DFT results

| Compound | Symmetry | System | Method | Remark | Result |
|---|---|---|---|---|---|
| RuRhCo2 | Cm | -2% biaxial strain in the (010) plane | PBEsol | - | mean density of states in a window of roughly ±0.2 eV centred on E<sub>F</sub> 1.271 states/eV per atom; average electron speed at the Fermi level 2.741 10⁵ m/s; near-E<sub>F</sub> spin polarization 2.39 %; largest single-site spin moment (m<sub>max</sub>) 1.342 μB |
| CoNi<sub>2</sub>Si<sub>6</sub> | I4/mmm | - | PW91 | - | mean density of states in a window of roughly ±0.2 eV centred on E<sub>F</sub> 0.164 states/eV per atom |
| LaCo<sub>2</sub>B<sub>2</sub> | I4/mmm | - | PBE | - | mean density of states in a window of roughly ±0.2 eV centred on E<sub>F</sub> 0.428 states/eV per atom |
| WTiSi<sub>2</sub> | Pmc2<sub>1</sub> | +1% (001) biaxial strain | PBEsol | - | mean density of states in a window of roughly ±0.2 eV centred on E<sub>F</sub> 0.694 states/eV per atom; strain energy E<sub>s</sub> 2.836 meV atom⁻¹; avg. in-plane stress (+ = tension) 3.336 GPa |
| Ni<sub>3</sub>Cu<sub>3</sub>InBi | Pm | -0.5% (001) biaxial strain | LDA | - | mean density of states in a window of roughly ±0.2 eV centred on E<sub>F</sub> 0.531 states/eV per atom; strain energy E<sub>s</sub> 0.422 meV atom⁻¹; avg. in-plane stress (+ = tension) -0.996 GPa |
| Fe<sub>2</sub>SbPSe<sub>6</sub> | - | two-dimensional crystal, cell parameters taken from Mn<sub>2</sub>SbPSe<sub>6</sub> | PBEsol | - | mean density of states in a window of roughly ±0.2 eV centred on E<sub>F</sub> 0.816 states/eV per atom; near-E<sub>F</sub> spin polarization -79.10 %; largest single-site spin moment (m<sub>max</sub>) 0.830 μB |
| Nb<sub>6</sub>PbSn | Pm-3 | - | PBE | - | mean density of states in a window of roughly ±0.2 eV centred on E<sub>F</sub> 1.380 states/eV per atom |
| TiVFe2 | P4/mmm | +3.6% uniaxial strain along [001] | LAK | doubtful | mean density of states in a window of roughly ±0.2 eV centred on E<sub>F</sub> 0.611 states/eV per atom; average electron speed at the Fermi level 4.107 10⁵ m/s; near-E<sub>F</sub> spin polarization 20.05 %; largest single-site spin moment (m<sub>max</sub>) 2.023 μB |